{"compound": "Ru7Mo(11-20)", "space_group": "P-6m2", "system": "6.8 Å film", "method": "r²SCAN+SOC", "remark": "doubtful: it includes the strain energy of another functional's geometry", "surface energy [J/m²]": 3.4}
{"compound": "Pt4Y4Sr", "space_group": "C2/m", "method": "PET-OMAD-S (machine-learned potential)", "formation energy [eV per atom]": -1.0}
{"compound": "ScLa2Te2S2", "space_group": "I4/mmm", "system": "neutral N interstitial (N_i), 35-atom cell, from the pure elements", "method": "PET-MAD-S 1.6 (machine-learned potential)", "formation energy [eV]": -1.7}
{"compound": "SrRh4Ga6", "space_group": "P-6m2", "system": "neutral H interstitial, 33-atom cell", "method": "PBEsol", "density of states within about 0.4 eV of the Fermi level [states/eV per atom]": 0.404}
{"compound": "W3TaS2Se6", "space_group": "Pmm2", "system": "neutral W vacancy (V_W) (site 2 of 3), 24-atom cell", "method": "r²SCAN+rVV10", "density of states within about 0.4 eV of the Fermi level [states/eV per atom]": 0.258}
{"compound": "Ta3Nb8", "space_group": "C2/m", "system": "(001) surface, 6.2 Å film", "method": "r2SCAN", "calculated band gap [eV]": 0.0}
{"compound": "Cu2CoSc3(1 0 1)", "space_group": "P4/mmm", "system": "9.0 Å film", "method": "LDA", "density of states within about 0.2 eV of the Fermi level [states/eV per atom]": 1.038, "largest spin moment on one atom [μB]": 0.000}
{"compound": "BiTeO4", "space_group": "Cc", "method": "GW (G₀W₀@PBEsol)", "calculated widest gap near the Fermi level [eV]": 3.876, "calculated gap between filled and empty levels [eV]": 3.876}